Computed values

Crystal	Space group	Case	Functional	Remark	Result
Sc5Bi4Se	I4/m	-	r2SCAN+rVV10	-	shear modulus 41 GPa; Young's modulus 102 GPa
hexagonal In3Sc10Te3	P-62m	-	r2SCAN+rVV10	-	largest local moment 0.23 Bohr magnetons; μ0M 0.00 T; absolute spin polarisation at the Fermi level 0.00 %; magnetic energy difference ΔE = E_other − EFM (lowest-energy other order) -5 meV per magnetic atom
hexagonal Pt2B	P63/mmc	-	r²SCAN	-	ρ_calc 17.36 g/cm³; energy relative to competing phases 91 meV atom⁻¹; cohesive energy per atom 6.04 eV per atom; N(EF) 0.60 per eV per atom
(100) monoclinic V2In2O7 surface	C2/m	-	r2SCAN+U+rVV10	-	surface energy 1.18 J/m2
D022 TiAl3	I4/mmm	-	RPA on RPBE's orbitals, for r2SCAN's lowest face	-	surface energy γ (RPA) 1.66 J/m2
Cu2HgSiTe2Se2	C2	-	the study of doping limits (r2SCAN, against HSE06's band edges)	-	n-type doping limit below the CBM 0.372 eV; p-type Fermi level limit above Ev -0.18 eV
orthorhombic Pt2Nb	Immm	-	r²SCAN	-	bulk modulus B 264 GPa
monoclinic TcSn11Sr4O16	Pm	-	r²SCAN	the magnetic order is undecided	largest local moment 1.58 Bohr magnetons; μ0M 0.06 T; magnetic energy difference ΔE = E_other − EFM (lowest-energy other order) -0.1 meV per magnetic atom
Cu2Ga2Te3Se	C2	-	HSEsol	-	computed smallest direct gap 1.34 eV; computed band-gap energy (incl. SOC) 1.15 eV; ρ_calc 5.98 g/cm³; energy relative to competing phases 12 meV atom⁻¹
Sb4S3	R-3m	-	r2SCAN+D4	-	ρ_calc 5.19 g/cm³; energy relative to competing phases 79 meV atom⁻¹; N(EF) 0.08 per eV per atom
orthorhombic Rh6MnSc5	Immm	-	r2SCAN, from the Fermi surface	-	average plasma frequency ωp 3.96 eV
Ti3GaC2	P63/mmc	interstitial B	r²SCAN	-	E_bind (single B interstitial) -0.49 eV; effective volume of one added boron atom -0.9 Å3; B-induced change in net cell magnetic moment (one atom added) 0.00 Bohr magnetons
hexagonal GaPtLi	P63/mmc	-	r²SCAN	-	ρ_calc 11.25 g/cm³; energy relative to competing phases 88 meV atom⁻¹; cohesive energy per atom 4.03 eV per atom; N(EF) 0.23 per eV per atom
(101) orthorhombic RhLaS3 surface	Pnma	-	r²SCAN	-	surface energy 0.97 J/m2
orthorhombic FeTlO3	Pnma	-	r2SCAN+U	-	bulk modulus B 182 GPa
tetragonal GaMg2AgS4	I-42m	-	the study of doping limits (r2SCAN, against HSE06's band edges)	-	p-type Fermi level limit above Ev 0.83 eV; n-type doping limit below the CBM 0.84 eV